{"compound": "amorphous InGaZnO4 with 6.9 OH per nm²", "system": "surface Ga atom (bonded to 3 O, and to C of the adsorbate; 1.0 Å below the adsorbate-free surface's top heavy atom) beside reacted GaMe3 (split into C2H6Ga (on O) and CH3 (on Ga)), coverage 0.86 per nm²", "method": "PBEsol ΔSCF on r2SCAN+rVV10 geometries", "remark": "its lab check passed, but had no case like this; one small patch, and a learned potential made the glass; the surface is metastable, as it has a lower form; its calibration, in a metal, may not carry over; other products may be lower", "core-level Ga 2p3/2 binding energy (from the vacuum level of the adsorbate-free surface, calibrated to one measured line) [eV]": 1121.56}